r2SCAN+rVV10 predicts that TcCs$_2$Br$_6$ [Fm-3m, #225] has a ρ of 4.66 g/cm^3, a formation energy with respect to competing phases of -138 meV per atom and a crystal binding energy relative to isolated atoms of 3.27 eV atom⁻¹.
r2SCAN+U predicts that Rb2HgMnF6 [Fm-3m] has a ρ of 5.34 g/cm^3 and a formation energy with respect to competing phases of 53 meV per atom.
r2SCAN+rVV10 predicts that copper nitrate [P-1, #2] has a ρ of 3.12 g/cm^3 and a crystal binding energy relative to isolated atoms of 3.84 eV atom⁻¹.
PBE gives BeCN$_2$H(NH$_2$) [Cc, #9] a ρ of 1.11 g/cm^3 and a crystal binding energy relative to isolated atoms of 4.67 eV atom⁻¹.
r2SCAN+rVV10 gives ScNaPBr$_7$ [P-1, #2] a ρ of 3.56 g/cm^3, a formation energy with respect to competing phases of 41 meV per atom and a crystal binding energy relative to isolated atoms of 3.19 eV atom⁻¹.
r²SCAN gives CuAgKF$_6$ [C2/c, #15] a ρ of 4.07 g/cm^3 and a crystal binding energy relative to isolated atoms of 3.34 eV atom⁻¹.
r²SCAN gives BeSiO$_3$ [Ibam, #72] a ρ of 2.69 g/cm^3, a formation energy with respect to competing phases of 28 meV per atom and a crystal binding energy relative to isolated atoms of 6.38 eV atom⁻¹.
r²SCAN predicts that MoNbKO$_6$ [Pm, #6] has a ρ of 4.58 g/cm^3, a formation energy with respect to competing phases of 74 meV per atom and a crystal binding energy relative to isolated atoms of 5.75 eV atom⁻¹.